am-InGaZnO4, O atom (bonded to 1 In, 1 Ga and 1 Zn; 3.65 Å from the defect) at interstitial H (charge -1; as a hydroxyl; nearest metals Ga at 2.5 Å, Ga at 2.7 Å, In at 2.7 Å, Zn at 2.7 Å and Ga at 2.8 Å)
functional: r²SCAN
remark: such values missed their lab check; a learned potential made the glass; it may ionize in a larger cell; metals trap two of the electrons, and in HSE06 such forms are almost never as stable as charge +1; includes a lasting rearrangement of the glass; the sign means little, as η is near 1
¹⁷O C_Q: 1.91 MHz
η_Q: 0.99